Simulation summary

- PdEuGe (space group P2₁/c): r²SCAN electrons per atom (filled shells, Ge 4s) 1.3, band centre from the Fermi level (filled shells, Ge 4s) -8.85 eV, electrons per atom (filled shells, Ge 4p) 2.8, band centre from the Fermi level (filled shells, Ge 4p) -2.78 eV
- Zn₃PdIr₂Zr₃ (space group P6̄2m): r²SCAN unscreened plasma energy of free electrons 3.90 eV, least unscreened plasma energy over polarisations 3.22 eV, lowest plasmon 13.85 eV, sunlight absorbed by an opaque piece 40 %, daylight through a 10 nm film 22 %, width of hyperbolic range 0.00 eV
- PdNi₂Co (space group P4/mmm): r²SCAN elastic constant (C11) 351 GPa, elastic constant (C12) 106 GPa, elastic constant (C13) 173 GPa, elastic constant (C33) 273 GPa, elastic constant (C44) 119 GPa, elastic constant (C66) 55.1 GPa
- Pd₃LaO₄ (space group Pm3̄n): r²SCAN bulk modulus 182 GPa
- Al₆Pt₄Ca (space group P6̄m2): r²SCAN mean Bader charge (Ca) 1.44 e, mean Bader charge (Pt) -3.24 e, mean Bader charge (Al) 1.92 e
- Zn₆Ag₅ (space group Immm): r²SCAN permittivity at 633 nm (ε1) -17, permittivity at 633 nm (ε2) 11
- UN (space group R3̄m): r²SCAN field gradient Vzz (N) -0.42 ×10²¹ V/m², field gradient's asymmetry (N) 0.00, quadrupole coupling size (N) 0.207 MHz, highest NQR line (N) 0.155 MHz
- Fe3Cr2Ti(PO4)6 (space group P1): r²SCAN+U mean Bader basin volume (Fe) 7.6 Å³, mean Bader basin volume (Cr) 10.2 Å³, mean Bader basin volume (Ti) 6.7 Å³, mean Bader basin volume (P) 2.8 Å³, mean Bader basin volume (O) 15.0 Å³